First-principles data

one Ar atom on free-standing pristine graphene by transition-state theory on RPBE-D3(0) on r²SCAN+rVV10 geometries (remark: not checked against measurements; bonds of the sheet break open; rough, by a factor of ten or more; no tunnelling) => base-10 logarithm of the membrane-crossing rate per opening in s⁻¹ from the gas phase at 1 bar and 25 °C -296.9, base-10 logarithm of the membrane-crossing rate per opening in s⁻¹ from the gas phase at 1 bar and 400 °C -128.3
one molecule of H2O on a pristine free-standing double layer of hexagonal SiO2 by transition-state theory on r²SCAN+rVV10 (remark: not checked against measurements; rough, by a factor of ten or more; no tunnelling) => base-10 logarithm of the membrane-crossing rate per opening in s⁻¹ from the gas phase at 1 bar and 25 °C 2.1, log10(A/s⁻¹) for barrier crossing through the sheet, per pore, from the gas at 1 bar and 25 °C 3.3, base-10 logarithm of the membrane-crossing rate per opening in s⁻¹ from the gas phase at 1 bar and 400 °C 3.6, log10(A/s⁻¹) for barrier crossing through the sheet, per pore, from the gas at 1 bar and 400 °C 4.2
individual HCl molecule on an unsupported graphene monolayer containing a single-ring six-vacancy cluster with 6 N_C substitutions on its rim by transition-state theory on RPBE-D3(0) on r²SCAN+rVV10 geometries (remark: not checked against measurements; rough, by a factor of ten or more; no tunnelling) => base-10 logarithm of the membrane-crossing rate per opening in s⁻¹ from the gas phase at 1 bar and 25 °C -11.1, base-10 logarithm of the membrane-crossing rate per opening in s⁻¹ from the gas phase at 1 bar and 400 °C -2.3
one Ar atom on free-standing pristine monolayer 1H-MoSe2 by transition-state theory on RPBE-D3(0) on r²SCAN+rVV10 geometries (remark: not checked against measurements; rough, by a factor of ten or more; no tunnelling) => base-10 logarithm of the membrane-crossing rate per opening in s⁻¹ from the gas phase at 1 bar and 25 °C -184.5, base-10 logarithm of the membrane-crossing rate per opening in s⁻¹ from the gas phase at 1 bar and 400 °C -78.6
lone Se atom on a single substrate-free layer of pristine 2D h-BN by transition-state theory on r²SCAN+rVV10 (remark: not checked against measurements; bonds of the sheet break open; the atom probably desorbs more easily than it passes; rough, by a factor of ten or more; no tunnelling) => log₁₀ of the rate in s⁻¹ of crossing the membrane's permeation barrier from the landing site (T = 25 °C) -120.6, log10 of the prefactor for crossing the barrier through the sheet in s⁻¹ (from where it lands, 25 °C) 11.5, log₁₀ of the rate in s⁻¹ of crossing the membrane's permeation barrier from the landing site (T = 400 °C) -47.0, log10 of the prefactor for crossing the barrier through the sheet in s⁻¹ (from where it lands, 400 °C) 11.5
one Ne atom on free-standing graphene with a 21.8° tilt boundary of pentagons and heptagons by transition-state theory on RPBE-D3(0) on r²SCAN+rVV10 geometries (remark: not checked against measurements; rough, by a factor of ten or more; no tunnelling) => base-10 logarithm of the membrane-crossing rate per opening in s⁻¹ from the gas phase at 1 bar and 25 °C -215.8, base-10 logarithm of the membrane-crossing rate per opening in s⁻¹ from the gas phase at 1 bar and 400 °C -92.5
one Ne atom on free-standing monolayer 1H-WS2 with two S vacancies, one in each face and as close as they can be by transition-state theory on RPBE-D3(0) on r²SCAN+rVV10 geometries (remark: not checked against measurements; bonds of the sheet break open; new bonds form within the sheet; rough, by a factor of ten or more; no tunnelling) => base-10 logarithm of the membrane-crossing rate per opening in s⁻¹ from the gas phase at 1 bar and 25 °C -115.4, base-10 logarithm of the membrane-crossing rate per opening in s⁻¹ from the gas phase at 1 bar and 400 °C -47.5
single He atom on freestanding graphene with a pore formed by removing one C₆ ring and replacing the 6 edge atoms with N by transition-state theory on HSE06-D3(BJ) on r²SCAN+rVV10 geometries (remark: not checked against measurements; rough, by a factor of ten or more; no tunnelling) => base-10 logarithm of the membrane-crossing rate per opening in s⁻¹ from the gas phase at 1 bar and 25 °C 6.4, base-10 logarithm of the membrane-crossing rate per opening in s⁻¹ from the gas phase at 1 bar and 400 °C 7.1
free-standing 1H-WS2 monolayer with one top-face S monovacancy and a single Br atom on the sheet by transition-state theory on HSE06-D3(BJ) on r²SCAN+rVV10 geometries (remark: not checked against measurements; bonds of the sheet break open; the atom probably desorbs more easily than it passes; rough, by a factor of ten or more; no tunnelling) => log10 of the rate of crossing the barrier through the sheet in s⁻¹ (from where it lands from above, 25 °C) -134.9, log10 of the rate of crossing the barrier through the sheet in s⁻¹ (from where it lands from above, 400 °C) -52.9
free-standing 1H-WS2 monolayer with one top-face S monovacancy and a single C atom on the sheet by transition-state theory on rev-vdW-DF2 on r²SCAN+rVV10 geometries (remark: not checked against measurements; bonds of the sheet break open; only between two bound sites, not for getting free; rough, by a factor of ten or more; no tunnelling) => log10 of the rate of crossing the barrier through the sheet in s⁻¹ (from where it lands from above, 25 °C) -72.1, log10 of the rate of crossing the barrier through the sheet in s⁻¹ (from where it lands from above, 400 °C) -24.6
one Ne atom on free-standing monolayer h-BN with a ten-atom hole (two fused rings) whose 8 rim atoms each carry one H, the relaxed defect's two sides differ, and one is called the upper by transition-state theory on r²SCAN+rVV10 (remark: not checked against measurements; rough, by a factor of ten or more; no tunnelling) => base-10 logarithm of the membrane-crossing rate per opening in s⁻¹ from the gas phase at 1 bar and 25 °C 6.1, log10(A/s⁻¹) for barrier crossing through the sheet, per pore, from the gas at 1 bar and 25 °C 6.5, base-10 logarithm of the membrane-crossing rate per opening in s⁻¹ from the gas phase at 1 bar and 400 °C 6.5, log10(A/s⁻¹) for barrier crossing through the sheet, per pore, from the gas at 1 bar and 400 °C 6.7
one He atom on free-standing pristine monolayer 1T-PtSe2 by transition-state theory on rev-vdW-DF2 on r²SCAN+rVV10 geometries (remark: not checked against measurements; bonds of the sheet break open; rough, by a factor of ten or more; no tunnelling) => base-10 logarithm of the membrane-crossing rate per opening in s⁻¹ from the gas phase at 1 bar and 25 °C -62.4, base-10 logarithm of the membrane-crossing rate per opening in s⁻¹ from the gas phase at 1 bar and 400 °C -23.9
one He atom on free-standing monolayer 1T-HfS2 with one S vacancy in the upper face by transition-state theory on RPBE-D3(0) on r²SCAN+rVV10 geometries (remark: not checked against measurements; rough, by a factor of ten or more; no tunnelling) => base-10 logarithm of the membrane-crossing rate per opening in s⁻¹ from the gas phase at 1 bar and 25 °C -33.7, base-10 logarithm of the membrane-crossing rate per opening in s⁻¹ from the gas phase at 1 bar and 400 °C -11.2
one Ar atom on free-standing monolayer h-BN with a single B vacancy by transition-state theory on RPBE-D3(0) on r²SCAN+rVV10 geometries (remark: not checked against measurements; rough, by a factor of ten or more; no tunnelling) => base-10 logarithm of the membrane-crossing rate per opening in s⁻¹ from the gas phase at 1 bar and 25 °C -87.0, base-10 logarithm of the membrane-crossing rate per opening in s⁻¹ from the gas phase at 1 bar and 400 °C -35.3
one N2 molecule on free-standing monolayer h-BN with a triangular nine-atom hole (six B and three N) whose 9 rim atoms each carry one H by transition-state theory on r²SCAN+rVV10 (remark: not checked against measurements; a lower path may be missing; rough, by a factor of ten or more; no tunnelling) => base-10 logarithm of the membrane-crossing rate per opening in s⁻¹ from the gas phase at 1 bar and 25 °C 5.3, log10(A/s⁻¹) for barrier crossing through the sheet, per pore, from the gas at 1 bar and 25 °C 6.1, base-10 logarithm of the membrane-crossing rate per opening in s⁻¹ from the gas phase at 1 bar and 400 °C 6.3, log10(A/s⁻¹) for barrier crossing through the sheet, per pore, from the gas at 1 bar and 400 °C 6.6
one neon atom on suspended defect-free monolayer 1H-MoS2 by transition-state theory on RPBE-D3(0) on r²SCAN+rVV10 geometries (remark: not checked against measurements; rough, by a factor of ten or more; no tunnelling) => base-10 logarithm of the membrane-crossing rate per opening in s⁻¹ from the gas phase at 1 bar and 25 °C -139.6, base-10 logarithm of the membrane-crossing rate per opening in s⁻¹ from the gas phase at 1 bar and 400 °C -58.6